First-principles data

| crystal | case | method | remark | result |
|---|---|---|---|---|
| SiF3* → SiF2* + F* on the Si-terminated tetragonal WSi2(112) surface | - | optB88-vdW//rev-vdW-DF2 | not checked against measurements | reaction energy with each species adsorbed separately -0.01 eV |
| reaction Al(C2H5)3* + TaCl5* → Al(C2H5)3Cl* + TaCl4* on the Al-terminated Al3Ta(110) surface | - | r²SCAN+rVV10//rev-vdW-DF2 | this method puts whole depositions too far uphill; the program warned about an electronic state | reaction energy with each species adsorbed separately -0.45 eV |
| reaction Ir(acac)(CO)* → Ir(acac)* + CO* on Si-terminated IrSi(011) (axes b < a < c) | acac: acetylacetonate | r²SCAN+rVV10//rev-vdW-DF2 | this method puts whole depositions too far uphill | reaction energy with each species adsorbed separately 1.34 eV |
| Al(N(CH3)3)* → Al* + N(CH3)3* on the Mo(110) surface | - | r²SCAN+rVV10//rev-vdW-DF2 | this method puts whole depositions too far uphill | reaction energy with each species adsorbed separately 0.34 eV |
| dissociation of adsorbed CH3CNHCH into adsorbed CH3CNCH and H on Ir(111) | - | r²SCAN+rVV10//rev-vdW-DF2 | not checked against measurements | reaction energy with each species adsorbed separately 0.63 eV |
| the reaction cyclo[CH(O)CHCHCHCHCH]* → cyclo[CCH(O)CHCHCHCH]* + H* on Ru(10-11) | - | RPBE//rev-vdW-DF2 | not checked against measurements | reaction energy with each species adsorbed separately 0.09 eV |
| MoCl2* + H* → MoCl* + HCl* on Si-terminated Mo3Si(110) | - | optB88-vdW//rev-vdW-DF2 | this method puts whole depositions too far uphill | reaction energy with each species adsorbed separately 1.04 eV |
| bare TiN(100) slab | reaction MoO2Cl2 → MoO2Cl* + Cl* at a full inhibitor layer of diethyl sulfide (bound by Et2S → C2H5S* + C2H5*; 2.2 per nm²), less one molecule per cell,, 1.78 nm² cell | optB88-vdW//r²SCAN+rVV10 | not checked against measurements | reaction energy to the adsorbed products, relative to the separated reactants -3.51 eV |
| Si0.5Ge0.5(100), with OH on each dimer's Si and H on its Ge, on alternate sides of the row | reaction Ge-H* + aniline → Ge-NHPh* + H2, 1.22 nm² cell | HSE06-D3(BJ)//r²SCAN+rVV10 | not checked against measurements; one random arrangement of the alloy | reaction energy to the adsorbed products, relative to the separated reactants -0.37 eV; overall energy change of reaction from isolated reactants to isolated products -0.26 eV; desorption energy of the gaseous by-product 0.11 eV |
| methyl-terminated amorphous SiO2 with residual OH (2.8 Si-CH3 and 1.4 OH per nm²), a model of SiOCH | reaction Hacac → acac* + H* (by O-H scission, opening one of the surface's Si-O bonds; Hacac = acetylacetone (enol)), 1.45 nm² cell | ωB97M-V//r²SCAN+rVV10 | not checked against measurements; one patch of a glass that a learned potential made; the slab may have a lower form | reaction energy to the adsorbed products, relative to the separated reactants -1.08 eV |
| reaction Ta(NH3)Cp(CO)2* → Ta(NH3)Cp(CO)* + CO* on N-terminated ε-TaN(10-11) | - | r²SCAN+rVV10//rev-vdW-DF2 | this method puts whole depositions too far uphill; a bond is so stretched that an adsorbate may be little more than its pieces; a pose with a barely broken bond is lower | reaction energy with each species adsorbed separately -0.46 eV |
| bare TiSi2(001) in the C54 phase | reaction [C6H6N]* + HfCl4 → Cl* + [C6H6N]HfCl3 at a full inhibitor layer of aniline (bound by aniline → C6H6N* + H*; 4.5 per nm²), 1.57 nm² cell | rev-vdW-DF2//r²SCAN+rVV10 | not checked against measurements; the slab has a lower form | overall energy change of reaction from isolated reactants to isolated products 0.77 eV |
| bare W(110) surface | reaction Mo(CO)6 → Mo(CO)5* + CO* at a full inhibitor layer of benzaldehyde (bound by benzaldehyde → C7H5O* + ½ H2; 2.0 per nm²), less one molecule per cell,, 1.48 nm² cell | r²SCAN+rVV10 | not checked against measurements | reaction energy to the adsorbed products, relative to the separated reactants -6.12 eV |
| otherwise H-passivated GaN(0001) slab with the 2×2 N-adatom structure | reaction CH3* + H* → CH4(g) (recombinative desorption) at an adatom and the nearest rest atom (N-CH3 and Ga-H), 1.05 nm² cell | r²SCAN+rVV10 | not checked against measurements | overall reaction energy, products separated 1.94 eV; reaction energy ΔE before by-product desorption, products adsorbed 1.57 eV; desorption energy of the gaseous product 0.37 eV |
| COH* dissociation into OH* and C* on the Ru/Si-terminated (110) surface of CsCl-type RuSi | - | r²SCAN+rVV10//rev-vdW-DF2 | not checked against measurements | reaction energy with each species adsorbed separately -0.34 eV |
| H atom transfer from adsorbed CH3CH to the Si-terminated NiSi2(111) surface, leaving CH3C* | - | r²SCAN+rVV10//rev-vdW-DF2 | not checked against measurements | reaction energy with each species adsorbed separately 0.62 eV |